First-principles data

Q: What does r2SCAN+rVV10 give for HPbSeCl [#12]?
A: The average distance between Cl and its 3 nearest neighbours is 2.873 Å.

Task: estimate the r2SCAN result for Ca2Cl3F [#31].
Answer: average distance between Cl and its 3 nearest neighbours 2.848 Å

Task: estimate the r2SCAN result for Y4N2BrCl5 [#8].
Answer: average distance between Cl and its 3 nearest neighbours 2.787 Å and average distance between Br and its 3 nearest neighbours 2.975 Å